First-principles data

tetragonal Sc3BC3 (P4/mmm, no. 123) by r2SCAN => theoretical bandgap energy 0.00 eV
monoclinic CaSe2 (C2/c, no. 15) by r²SCAN+rVV10 => G-modulus 22.2 GPa, Young's modulus (Y) 57.4 GPa, Poisson's ratio 0.29, mass density 4.31 g/cc, incompressibility K 44.6 GPa, universal anisotropic index 1.8
monoclinic LaAsS3 (P21/m, no. 11) by r2SCAN => formation energy per atom -1.36 eV atom⁻¹
monoclinic Tl2AcScTe4 (P2/m, no. 10) by r²SCAN+rVV10 => mean atoms-in-molecules (AIM) basin volume for Tl 32.8 Å^3, mean atoms-in-molecules (AIM) basin volume for Sc 12.8 Å^3, mean atoms-in-molecules (AIM) basin volume for Ac 26.9 Å^3, mean atoms-in-molecules (AIM) basin volume for Te 44.7 Å^3